CrSiS3, atomically thin sheet; WC (remark: not the ground state); largest atomic spin magnetic moment: 2.736 μB
HfZrSn2S8 (Pm), sheet, 1 layer; HSE06@PBE; computed smallest direct gap: 2.601 eV
CuPt-ordered GaInAs2(11-20) slab, slab thickness = 6.2 Å; DFT-LDA (remark: doubtful: it includes the strain energy of another functional's geometry); E_surf: 0.71 J/m^2
MgCdTe2(11-20) slab (R3m, no. 160), slab thickness = 11.6 Å; DFT (PBE); E_surf: 0.26 J/m^2